{"formula": "cubic molybdenum (Mo)", "sg": "Im3̄m", "case": "Al_Mo–Cl_Mo defect pair, 108-site supercell", "xc": "RPBE on rescaled r2SCAN geometries", "remark": "the same calculation in r2SCAN missed its lab check on indium's pairs in Cu and Ag; may not be converged with the k-mesh", "binding energy (of the most stable configuration found, positive if they attract) [eV]": 0.015}
{"formula": "cubic copper (Cu)", "sg": "Fm3̄m", "case": "Ni_Cu–Cl_Cu defect pair, 108-site supercell, 3.72 Å apart, on lattice sites 3.57 Å apart, sharing 4 host neighbours", "xc": "PBEsol on rescaled r2SCAN geometries", "remark": "the same calculation in r2SCAN missed its lab check on indium's pairs in Cu and Ag", "binding energy (positive if they attract) [eV]": -0.016}
{"formula": "Ru", "sg": "P63/mmc", "case": "Cu-Cl pair (Cu on Ru's site and Cl off-centre on a vacant Ru site), 96-site supercell, 2.81 Å apart, on lattice sites 2.71 Å apart, sharing 1 host neighbour, Cl beside 3 Ru", "xc": "PBEsol on rescaled r2SCAN geometries", "remark": "the same calculation in r2SCAN missed its lab check on indium's pairs in Cu and Ag; may include binding to the vacancy beside Cl", "binding energy (positive if they attract) [eV]": 0.318}